Simulation summary

DD-PBE0 on HSE06 geometries gives a defect pair of N incorporated on the O sublattice and In incorporated on the Zn sublattice in wurtzite ZnO (charge +1, spin 1/2, about C1 symmetry, nucleus: Zn with 3 O at 1.95 to 1.99 Å and 1 N at 1.99 Å, 1.99 Å from the atom with the most spin) a quadrupole coupling eQVzz/h of ⁶⁷Zn of -8.49 MHz and a net spin on the atom (in its Voronoi cell) of 0.024 electrons.
DD-PBE0 on HSE06 geometries predicts that Rh in an interstitial position in hexagonal GaN (charge 0, spin 1/2, about C1 symmetry, nucleus: Ga with 3 N at 1.87 to 2.23 Å and 1 Rh at 2.21 Å, 2.21 Å from the atom with the most spin) has a quadrupole coupling eQVzz/h of ⁶⁹Ga of 77.4 MHz and a net spin on the atom (in its Voronoi cell) of 0.005 electrons.
DFT (PBEsol) gives the band of the symmetric Al-C stretch of CH2 bonded to Al and C (mixed with the Hf-O stretch of OH bonded to Al and Hf; one mode per cell) at the reacting site after the step O-H* + AlEt3 → O-AlEt2* + C2H6 on hydroxylated m-HfO2(-111) (2.3 terminal OH and 2.3 μ-OH per nm²) (supercell cross-section 1.3 nm²) (remark: such values missed their lab check in r2SCAN+rVV10; the product may have lower forms) a harmonic wavenumber of 523 cm-1.
DD-r2SCAN predicts that a defect pair of Mg incorporated on the Si sublattice and Al incorporated on the Si sublattice in 4H-SiC (ground-state configuration in each charge state) (remark: the spin is unsure; not checked against measurements) has a lowest principal value of the elastic dipole (positive if it expands the crystal) (charge 0) of 14.4 eV, a middle principal value of the elastic dipole (positive if it expands the crystal) (charge 0) of 15.9 eV and a highest principal value of the elastic dipole (positive if it expands the crystal) (charge 0) of 18.3 eV.
binary-encounter-Bethe (BEB) theory on G0W0 levels//ωB97X-D3(BJ) predicts that gaseous Nb(NH2)2 (name: diamidoniobium) (remark: not checked against measurements) has an electron-impact ionization rate coefficient (Maxwellian electrons, kT = 2 eV) of 1.7e-15 m³/s, an electron-impact ionization rate coefficient (Maxwellian electrons, kT = 3 eV) of 8.1e-15 m³/s, an electron-impact ionization rate coefficient (Maxwellian electrons, kT = 5 eV) of 3.3e-14 m³/s and an electron-impact ionization rate coefficient (Maxwellian electrons, kT = 10 eV) of 1.2e-13 m³/s.
r2SCAN+rVV10 predicts that a neutral Se atom on As's site in clean AlAs(110) (1.36 nm² cell) (remark: this method missed its lab check; may include the trapping of the dopant's carrier) has a segregation energy from the sixth atomic layer to the top atomic layer (negative if favourable) of -0.82 eV, a segregation energy from the sixth atomic layer to the second atomic layer (negative if favourable) of -0.14 eV, a segregation energy from the sixth atomic layer to the third atomic layer (negative if favourable) of -0.33 eV and a segregation energy from the sixth atomic layer to the fourth atomic layer (negative if favourable) of -0.24 eV.
r2SCAN+rVV10 predicts that gadolinium-doped HfO2 in the polar Pca2_1 phase, Gd on 12.5% of cation sites with compensating V_O on 3.12% of O sites (ε = 0% (biaxial), (111) film, Hf28Gd4O62 SQS supercell, uniform P reversal, spacer and polar layers trading places) has a mean travel of the anions relative to the cations of 0.481 Å and an effective charge of an anion over its travel of -1.96 e.
DFT (r2SCAN) gives CdTe [F-43m] (under equibiaxial tensile strain in the (111) plane, relaxed along the normal) a mean in-plane true stress (at 12% biaxial strain) of 5.85 GPa and a mean in-plane true stress (at 14% biaxial strain) of 6.25 GPa.
rev-vdW-DF2//r2SCAN+rVV10 gives O2 adsorbed on β-Si3N4(10-10) with 4.5 NH2 and 4.5 NH per nm² (coverage 0.76 per nm², reacted: split into O (on Si) and NOH2 (with NH2 from the surface, unbound), 1 O-O bond opened) (remark: not checked against measurements; other products may be lower) a reactive adsorption energy from the gas (negative if exothermic) of -0.57 eV.
r2SCAN-D4/SMD//B3LYP-D4 predicts that the aqueous cleavage of the Si-O bond of Si(OSi(OH)3)F2-OSi(OH)3 (a cluster model of SiO2) by acid hydrolysis with H3O⁺ (associative pathway, 3 additional explicit waters, etchant concentration 1 mol/L) (remark: this method missed its lab check; probably too high, as the hydronium must stay beside the bond) has a Gibbs energy barrier at 25 °C (largest rise from the reactants or any minimum reached first) of 71.3 kJ/mol and a log10 of the Eyring rate per bond in s⁻¹ (25 °C, 1 mol/L of etchant) of 0.3.
r2SCAN+rVV10 gives a structurally rearranged OH-functionalized amorphous Al2O3 surface following OH-to-Br ligand exchange at 0.9 nm⁻² (1.11 nm^2 surface supercell) (remark: a rebuilt layer, which a real surface needn't reach; one patch of a glass that a learned potential made) a lowest unoccupied level of the slab's upper half (relative to vacuum) of -2.27 eV.
r2SCAN on r2SCAN+rVV10 geometries gives an N atom (bonded to 2 C and Mo) of intact adsorbed Mo(NtBu)2(NMe2)2 on amorphous SiO2 with a surface fluorine density of 4.1 nm⁻² (θ = 0.69 nm⁻²) (remark: one small patch, and a learned potential made the glass; the surface is metastable, as it has a lower form) a Bader charge of N (ground state) of -1.17 e, a Bader charge of N (with the core hole, counting its charge) of -1.16 e and an adsorbate's gain of Bader electrons with the core hole (which overstates the charge transfer) of 0.06.